* Mn2C [Pbcn]: DFT-r2SCAN calculated band gap 0.00 eV
* Y8CdMn7O24 [P-1]: r2SCAN+U calculated band gap 0.65 eV
* W2Be3Si [P63/mmc, no. 194]: DFT-r2SCAN bulk modulus 240 GPa
* Sr10V6O25 [P-6, no. 174]: DFT-HSE06 calculated least direct gap 3.52 eV, calculated band gap with spin-orbit coupling 3.52 eV
* YHfSb [I4/mmm, no. 139]: DFT-r2SCAN energy of formation -0.83 eV per atom
* Cs2CuAlCl2F4 [P21/m, no. 11]: DFT-HSE06 net moment 0.00 μB per atom
* Cs2Ge2SiO7 [P-1]: r2SCAN+rVV10 shear modulus 25 GPa, Young's modulus 66 GPa
* orthorhombic perovskite LaInO3: DFT-r2SCAN electronic permittivity 4.48, lowest optical vibration at Γ 75 cm⁻¹, highest vibration at Γ, with the longitudinal shift 611 cm⁻¹
* NaCdAs7O18 [R3m, no. 160]: r2SCAN+rVV10 energy of formation -1.42 eV per atom
* Ni4AgBi5 [Cmcm], (511) surface, no spin: r2SCAN+rVV10 surface energy 0.74 J/m²
* Ta2O5 [Pm-3m, no. 221]: derived from HSE06, and from the study of self-trapping (r2SCAN, with the carrier's self-interaction removed), with any spin-orbit correction calculated band gap, with any spin-orbit shift, less the depth of the self-trapped electron's level 2.04 eV
* Ca24PtSn3O32 [Pm-3m, no. 221]: r2SCANh volume 14.2 Å³ per atom